First-principles data

According to DFT (PBE), a (11-20) slab of rhombohedral ordered Sn₀.₅Ge₀.₅ [R-3m] (8.8 Å layer with hydrogen surface passivation) has a z_max − z_min of the non-H nuclei in the slab of 6.875 Å and a closest contact distance among atoms other than hydrogen of 2.512 Å. According to DFT (r2SCAN), the (0001) surface of lonsdaleite (C) [P63/mmc] (12.5 Å film, hydrogen-capped) has a z_max − z_min of the non-H nuclei in the slab of 10.90 Å and a closest contact distance among atoms other than hydrogen of 1.527 Å.